Computed values

1. WMoS2Se2, sheet: DFT-PBE valence band maximum below the vacuum level 5.47 eV
2. ordered Bi2Te1.5Se1.5, sheet, both in-plane lattice constants changed by +0.75%: RPBE valence band maximum below the vacuum level 5.34 eV
3. ordered GeSe1.5S0.5, sheet, lattice fixed to that of Sn2Se3S: DFT-HSE06 valence band maximum below the vacuum level 6.81 eV
4. GeSe, sheet, both in-plane lattice constants changed by -2%: DFT-PBEsol valence band maximum below the vacuum level 3.92 eV
5. ordered H2Mg0.5Cd0.5O2, sheet, both in-plane lattice constants changed by +1%: DFT (LDA) valence band maximum below the vacuum level 4.42 eV
6. ordered W0.5Mo0.5S1.25Se0.75, sheet, in-plane uniaxial ε = +3.6%, ⊥ shortest lattice translation, other dimensions kept constant: HSE06@PBE (remark: doubtful) valence band maximum below the vacuum level 5.41 eV
7. Ge2Sb2S5, sheet: DFT-HSE06 valence band maximum below the vacuum level 5.79 eV
8. MoS2, sheet, in-plane uniaxial ε = -0.8%, ⊥ shortest lattice translation: DFT-PBEsol valence band maximum below the vacuum level 5.93 eV
9. ordered W0.5Mo0.5Se0.5STe0.5, sheet: rSCAN (remark: doubtful) valence band maximum below the vacuum level 6.18 eV
10. HfS2, sheet: DFT-PBEsol valence band maximum below the vacuum level 6.31 eV
11. Bi2S3, sheet: DFT-r2SCAN valence band maximum below the vacuum level 6.14 eV
12. Mo3S4Te2, sheet, εxx = +1.6%, other strain components zero, x ∥ shortest lattice vector: DFT-PBE (remark: doubtful) valence band maximum below the vacuum level 4.78 eV
13. CdMnCl4, sheet, in-plane uniaxial ε = +2%, ⊥ shortest lattice translation, other dimensions kept constant: DFT-PBEsol valence band maximum below the vacuum level 6.21 eV
14. MoSe2, sheet, in-plane uniaxial ε = -1.2%, ⊥ shortest lattice translation: HSE06@PBE valence band maximum below the vacuum level 5.39 eV
15. GaS, sheet: DFT-PBEsol valence band maximum below the vacuum level 6.28 eV
16. MoO3, sheet: TPSS valence band maximum below the vacuum level 8.56 eV
17. ordered HfS0.5Se1.5, sheet: DFT-r2SCAN valence band maximum below the vacuum level 6.03 eV
18. InS, sheet: DFT-PBE valence band maximum below the vacuum level 6.35 eV
19. ordered SnS0.5Se0.5, sheet: DFT-PBE valence band maximum below the vacuum level 4.48 eV
20. ZnSnCl6, sheet: HSE06@PBE valence band maximum below the vacuum level 8.95 eV
21. Sb2Te3, sheet: DFT-PBEsol valence band maximum below the vacuum level 4.98 eV
22. In2GaSe2S, sheet, -1.5% uniaxial strain along a shortest lattice vector: DFT-PBEsol valence band maximum below the vacuum level 5.91 eV
23. GeBiSbTe4, sheet: DFT-r2SCAN (remark: doubtful) valence band maximum below the vacuum level 5.25 eV
24. VBr3, sheet: LAK valence band maximum below the vacuum level 6.27 eV